{"formula": "BeSe₄Zn₃", "sg": "P4̄3m, #215", "case": "(110) surface", "xc": "DFT-r2SCAN", "surface energy [J/m2]": 0.44}